Simulation summary

We ran DD-r²SCAN on Ti on Hf's site in HfO2 (Pca21) (net spin 1 μB at charge -1 and 2 μB at charge -2) (remark: such values missed their lab check) and found that its Franck–Condon relaxation energy in charge state -1 after a vertical transition from charge state -2 is 1.01 eV, its Huang–Rhys factor in charge state -1, starting from the geometry of charge state -2 is 17, its effective phonon energy at charge -1, -1/-2 configuration coordinate is 54 meV, its Franck–Condon relaxation energy in charge state -2 after a vertical transition from charge state -1 is 0.96 eV, its Huang–Rhys factor in charge state -2, starting from the geometry of charge state -1 is 17 and its effective phonon energy at charge -2, -1/-2 configuration coordinate is 51 meV.
We ran HISS on a K interstitial (K$_{i}$) in alpha-quartz silicon(IV) oxide (net spin 0 μB at charge +1 and 1 μB at charge 0) (remark: one charge is never the lowest (negative U); such values missed their lab check) and found that its Franck–Condon relaxation energy in charge state +1 after a vertical transition from charge state 0 is 3.59 eV.
We ran hybrid DFT (HSE06) on Be at a substitutional site (Be$_{Si}$) in Si (elemental silicon) (net spin 1 μB at charge -1 and 0 μB at charge -2) (remark: from an extrapolated curve; such values missed their lab check) and found that its Franck–Condon relaxation energy in charge state -1 after a vertical transition from charge state -2 is 0.12 eV and its Huang–Rhys factor in charge state -1, starting from the geometry of charge state -2 is 4.3.
When O at a substitutional site (O$_{Ge}$) in Ge (germanium) is calculated with r²SCAN with HSE06 band edges (remark: an unsure finite-size correction; a less sure level; unreliable, as a larger cell changes the relaxation energy greatly; this method missed its lab check on levels), the lattice reorganization energy λ (e⁻ capture, initial q = 0) is 0.19 eV and the average phonon energy ⟨ħω⟩ for electron trapping at a defect of charge 0 is 30 meV.
We ran DD-r²SCAN on Mg on Si's site next to a vacancy of N in β-Si3N4 (P63/m) (on the N site with 3 Si neighbours at a mean 1.73 Å, net spin 0 μB at charge -1 and 1 μB at charge -2) (remark: such values missed their lab check) and found that its Franck–Condon relaxation energy in charge state -1 after a vertical transition from charge state -2 is 0.99 eV, its Huang–Rhys factor in charge state -1, starting from the geometry of charge state -2 is 23, its effective phonon energy at charge -1, -1/-2 configuration coordinate is 37 meV, its Franck–Condon relaxation energy in charge state -2 after a vertical transition from charge state -1 is 1.05 eV, its Huang–Rhys factor in charge state -2, starting from the geometry of charge state -1 is 23 and its effective phonon energy at charge -2, -1/-2 configuration coordinate is 40 meV.
When the vacancy-Mn pair (Va$_{Ga}$–Mn$_{Ga}$) in GaN (gallium mononitride) (net spin 3 μB at charge -2 and 4 μB at charge -3) is calculated with DD-r²SCAN (remark: such values missed their lab check), the Franck–Condon relaxation energy in charge state -2 after a vertical transition from charge state -3 is 0.59 eV, the Huang–Rhys factor in charge state -2, starting from the geometry of charge state -3 is 12, the effective phonon energy at charge -2, -2/-3 configuration coordinate is 43 meV, the Franck–Condon relaxation energy in charge state -3 after a vertical transition from charge state -2 is 0.68 eV, the Huang–Rhys factor in charge state -3, starting from the geometry of charge state -2 is 14 and the effective phonon energy at charge -3, -2/-3 configuration coordinate is 43 meV.
We ran DD-r²SCAN on a Ru-for-Al substitution (Ru$_{Al}$) in alpha-aluminum(III) oxide (net spin 2 μB at charge -3 and 1 μB at charge -4, in a metastable form at charge -3) (remark: one charge is never the lowest (negative U); an unsure charge correction; such values missed their lab check) and found that its Franck–Condon relaxation energy in charge state -3 after a vertical transition from charge state -4 is 3.29 eV.
When a native C interstitial (C$_{i}$) in 4H-carborundum (net spin 2 μB at charge 0 and 1 μB at charge -1, in a metastable form at charge -1) is calculated with DD-r²SCAN (remark: the spin is unsure; such values missed their lab check), the Franck–Condon relaxation energy in charge state 0 after a vertical transition from charge state -1 is 0.36 eV, the Huang–Rhys factor in charge state 0, starting from the geometry of charge state -1 is 4.3, the effective phonon energy at charge 0, 0/-1 configuration coordinate is 77 meV, the Franck–Condon relaxation energy in charge state -1 after a vertical transition from charge state 0 is 0.34 eV, the Huang–Rhys factor in charge state -1, starting from the geometry of charge state 0 is 4.0 and the effective phonon energy at charge -1, 0/-1 configuration coordinate is 76 meV.
When a Li-for-Zn substitution (Li$_{Zn}$) in InGaZnO$_4$ (indium gallium zinc oxide) (#10) (with its cations ordered, net spin 2 μB at charge +1 and 1 μB at charge 0) is calculated with HISS (remark: from an extrapolated curve; such values missed their lab check), the Franck–Condon relaxation energy in charge state +1 after a vertical transition from charge state 0 is 1.18 eV and the Huang–Rhys factor in charge state +1, starting from the geometry of charge state 0 is 34.
When interstitial C in beta-Ga2O3 (C2/m) (net spin 1 μB at charge +3 and 0 μB at charge +2, in a metastable form at charge +3) is calculated with hybrid DFT (HSE06) (remark: one charge is never the lowest (negative U); such values missed their lab check), the Franck–Condon relaxation energy in charge state +3 after a vertical transition from charge state +2 is 1.62 eV and the Franck–Condon relaxation energy in charge state +2 after a vertical transition from charge state +3 is 2.34 eV.
We ran HISS on a vacancy of P in zinc-blende InP (F-43m) (net spin 0 μB at charge +1 and 1 μB at charge 0) (remark: one charge is never the lowest (negative U); such values missed their lab check) and found that its Franck–Condon relaxation energy in charge state +1 after a vertical transition from charge state 0 is 0.39 eV, its Huang–Rhys factor in charge state +1, starting from the geometry of charge state 0 is 40, its effective phonon energy at charge +1, +1/0 configuration coordinate is 9 meV, its Franck–Condon relaxation energy in charge state 0 after a vertical transition from charge state +1 is 0.47 eV, its Huang–Rhys factor in charge state 0, starting from the geometry of charge state +1 is 44 and its effective phonon energy at charge 0, +1/0 configuration coordinate is 10 meV.
When a Te-for-O substitution (Te$_{O}$) in monoclinic zirconium(IV) oxide (on the O site with 3 Zr neighbours at a mean 2.09 Å, net spin 0 μB at charge +8 and 1 μB at charge +7) is calculated with HISS (remark: it has rearranged away from the named sites; one charge is never the lowest (negative U); an unsure charge correction; such values missed their lab check), the Franck–Condon relaxation energy in charge state +8 after a vertical transition from charge state +7 is 2.46 eV and the Franck–Condon relaxation energy in charge state +7 after a vertical transition from charge state +8 is 2.45 eV.
When Ag on Ge's site in zinc-blende GeSi (F-43m) is calculated with r²SCAN with HSE06 band edges (remark: unreliable, as a larger cell changes the relaxation energy greatly), the lattice relaxation energy for hole capture by the -1 charge state is 0.14 eV and the ⟨ħω⟩ (h⁺ capture, initial q = -1) is 33 meV.